monoclinic O8P2ThYb (space group Pc)
functional: r2SCAN
enthalpy of formation: -3.17 eV per atom

ThBeSiC2 (space group P3m1)
functional: vdW-DF-cx
enthalpy of formation: -0.26 eV per atom

PtGeTe3 (space group R3m)
functional: optB86b-vdW
enthalpy of formation: -0.25 eV per atom

tetragonal Ga2Ta3 (space group P4/mbm)
functional: r2SCAN+rVV10
enthalpy of formation: -0.38 eV per atom

tetragonal AsMg6N2Sb (space group P4/mmm)
functional: HSE06
enthalpy of formation: -0.75 eV per atom

NaLi2Sn2 (space group I4/mmm)
functional: r2SCAN
enthalpy of formation: -0.30 eV per atom

orthorhombic B4TaTi (space group Immm)
functional: r2SCAN
enthalpy of formation: -0.94 eV per atom

Sr2Y2Cu5Si (space group R3m)
functional: r2SCAN
enthalpy of formation: -0.30 eV per atom